{"compound": "an extra Ar atom in amorphous WN", "system": "mean over cells", "method": "DFT (r2SCAN)", "remark": "not checked against measurements; leaves out a cell with no converged saddle; a learned potential made the glass", "zero-point correction to the activation energy of permeation (from Ar gas) [eV]": 0.05}
{"compound": "β-Ga2O3", "space_group": "C2/m", "system": "complex formed by oxygen-site chlorine and gallium-site iron, charge +1, spin 5/2, on the O site with 3 Ga at a mean 1.91 Å and the Ga site with 6 O at a mean 2.00 Å, about C1 symmetry, nucleus: Ga with 4 O at 1.83 to 1.86 Å, 3.38 Å from the atom with the most spin", "method": "r2SCAN on HSE06 geometries", "nuclear quadrupole coupling constant (NQCC) of gallium-69 [MHz]": -14.7, "integrated spin magnetization in the atom's Voronoi volume [electrons]": 0.008}
{"compound": "Si(111)-2×2 with adatoms plus rest atoms, clean", "system": "O atom (in C5H7O2; bonded to C, and to Si of the surface; one of 2 alike) of reacted acetylacetone (enol) (split into C5H7O2 (on Si) and H (on Si)), coverage 0.65 × 10¹⁴ cm⁻²", "method": "r2SCAN ΔSCF on r2SCAN+rVV10 geometries", "remark": "the real surface's full reconstruction is left out; other products may be lower; less sure, as electrons probably drifted into a level that the hole pulls down", "binding energy E_b of the oxygen 1s level with respect to the vacuum level of the surface without adsorbates (calibrated to one measured line) [eV]": 537.64}
{"compound": "adsorbate-free Ta(110)", "system": "C atom (in C8H13Pt; bonded to 3 C) of reacted Pt(MeCp)Me3 (split into C8H13Pt (on Ta) and CH3 (on Ta)), coverage 0.81 × 10¹⁴ cm⁻²", "method": "PBEsol ΔSCF on r2SCAN+rVV10 geometries", "remark": "not checked against measurements; other products may be lower", "core-level C 1s binding-energy shift (relative to C bonded to 3 C and Pt in gaseous Pt(MeCp)Me3, after adding the adsorbate-free surface's work function) [eV]": -1.54}
{"compound": "AlN", "system": "complex formed by aluminum-site germanium and aluminum-site hafnium, charge +1, spin 1/2, about C1 symmetry, nucleus: N with 2 Al at 1.87 to 1.88 Å, 1 Ge at 1.94 Å and 1 Hf at 2.05 Å, 1.94 Å from the atom with the most spin", "method": "hybrid DFT (HSE06)", "remark": "this charge is never the stable one", "isotropic ¹⁴N hfcc [MHz]": 35.2, "¹⁴N anisotropic hyperfine constant b (A∥ = a + 2b) [MHz]": 5.45, "integrated spin magnetization in the atom's Voronoi volume [electrons]": 0.116, "local s-channel spin population (PAW-sphere projection) [electrons]": 0.012, "net p-electron spin within the atom's projector augmented-wave sphere [electrons]": 0.066}
{"compound": "AlV2C", "space_group": "P63/mmc", "system": "vacancy-assisted molybdenum migration, substituting for Al, as a complex with a vacant Al site", "method": "DFT (r2SCAN)", "local magnetic moment on Mo in the transition state [Bohr magnetons]": 0, "transition-state relaxation volume [Å3]": -0.1, "shortest Mo–V separation in the transition-state geometry [angstrom]": 2.43, "shortest Mo–Al separation in the transition-state geometry [angstrom]": 2.54}
{"compound": "Cu", "space_group": "Fm-3m", "system": "ordered alloy with Ti substituting for 1 of 16 Cu atoms, neutral Im-3m Cu15Ti cell, [110] uniaxial tensile loading, all other stresses relaxed to zero", "method": "DFT-PBEsol", "remark": "not checked against measurements; earlier instabilities weren't tested", "ideal tensile strength σ_ideal at the first Cauchy stress maximum [GPa]": 4.78, "engineering strain corresponding to the ideal tensile strength [%]": 7.0, "change in ideal tensile strength relative to the pure host [%]": -15.8}
{"compound": "elementary step H2* → 2H* on Rh(111) with a F precoverage of 11.9 × 10¹⁴ atoms/cm²", "system": "supercell area of 1.01 nm²", "method": "optB88-vdW//rev-vdW-DF2", "remark": "the same calculation in rev-vdW-DF2 missed its lab check on clean surfaces' barriers; the saddle has no imaginary mode on a rigid slab; the saddle is mainly another motion than the bond's breaking", "E_a from the adsorbed reactant [eV]": 0.79, "reverse barrier height, E_b,rev, from products at infinite separation on the surface [eV]": 0.04, "E_TS relative to the gas-phase reactant [eV]": 0.52, "ΔE_a,app (covered − clean), with gas-phase reference states [eV]": 0.87}